DFT results

- In4PAs3 (Pmn21): DFT-HSE06 calculated direct gap Eg,dir 0.531 eV
- Pd12GaSb3 (P4/mmm), neutral Pd-on-Sb antisite (site 2 of 2), 32-atom cell: r2SCAN+rVV10 DOS within ~0.4 eV of EF 0.543 states/eV per atom
- BaRhPdSb2 (P4/nmm), (100) surface, 4.7 Å film: DFT-HSE06 work function φ 3.40 eV
- LiGeBiTe3 (P3m1, #156): DFT-r2SCAN effective mass of electrons 0.25 m₀
- ScInZnN (Cmcm): DFT-r2SCAN average distance between In and its 2 nearest neighbours 2.812 Å
- TiTa2W5 (I4/mmm, #139), neutral tungsten antisite on the titanium site, 32-atom cell, from the pure elements: PET-OMAD-S (machine-learned potential) formation energy -0.25 eV
- Cd3Zn2SeTe4 (F222), Br substituting for Te (next to 2 Cd and 2 Zn), 1 in 12: DFT (LDA) calculated widest band gap in the vicinity of the Fermi level 0.398 eV, calculated E_gap (HOMO-LUMO) 0.000 eV
- CoPt3Ni4 (C2): DFT-r2SCAN magnetic moment per atom 0.82 μB per atom
- D03 Fe3Si, gold atom occupying a silicon lattice site, 1 in 8: DFT (LDA) (remark: doubtful: it includes the strain energy of another functional's geometry) ΔE_sub 3.44 eV
- AuAl (100) (Pnma, #62), 12.4 Å film: DFT-PBEsol surface energy 1.32 J/m2
- Ti6GaSn2 (P31m, #157), neutral interstitial carbon atom, 27-atom cell, from the pure elements: DFT-HSE06 (remark: doubtful: it includes the strain energy of another functional's geometry) formation energy -0.67 eV
- La2ZnPtO6 (R-3, #148), neutral oxygen vacancy, 30-atom cell, from the pure elements: DFT-PBEsol formation energy 2.84 eV
- Hf2CrIr (P4/mmm): MACE-MPA-0 (machine-learned potential) bulk elastic modulus 154 GPa
- ordered Cd0.4Hg0.6Se0.2Te0.8 (C2, #5): PET-MAD-S 1.6 (machine-learned potential) bulk elastic modulus 40 GPa
- Y6C3Br4Cl2 (P-1): PET-MAD-S 1.6+D3(BJ) (machine-learned potential) bulk elastic modulus 35 GPa
- ZrSe2I2 (C2/m), sheet, 2 layers: DFT (LDA) EA 4.68 eV